TiSiO4 (No. 3) (-3.6% uniaxial strain along [010], other dimensions held) was studied in r2SCAN (remark: doubtful), where its harmonic mean of the directional hole effective masses equals 2.288 m₀.
BaAl2ZrO6 (R32) was studied in PBE, where its harmonic mean of the directional hole effective masses equals 1.097 m₀.
KLaZrTiO6 (No. 216) was studied in PBEsol (remark: doubtful), where its harmonic mean of the directional hole effective masses equals 1.297 m₀.
BiF3 (Pnma) (-1.5% biaxial strain in the (001) plane) was studied in PBE (remark: doubtful), where its harmonic mean of the directional hole effective masses equals 4.029 m₀.